transition-state theory on rev-vdW-DF2//r2SCAN+rVV10 (no better than guessing on published processes) run on bare W(110) versus amorphous Si3N4 with 4.3 NH2 and 4.3 NH per nm², initial uptake of Hf(NO3)4 after the inhibitor bis(dimethylamino)dimethylsilane (100 Pa; a full layer wherever it stays), precursor at 10 Pa (remark: this method missed its lab check on sticking probabilities; first steps on ideal surfaces, not a film's selectivity; one patch of a glass that a learned potential made; the slab has a lower form; this approach missed its lab check on selectivity; uptake on Si3N4 may be too high; uptake on W(110) may be too high) finished: log10 of the W(110)/Si3N4 uptake rate ratio at 250 °C = 2.7, log10 of the W(110)/Si3N4 uptake rate ratio at 350 °C = 3.4